Crystal & Symmetry & Method & Remark & Excess enthalpy over a mechanical mixture of C2/m Ca$_{3}$WO$_{6}$ and C2/m Pb$_{3}$WO$_{6}$ [meV per atom] \\
\hline
CaPb2WO6 & C2/m & HSEsol & doubtful: the cell and its end members may not have kept one structure & -43.71 \\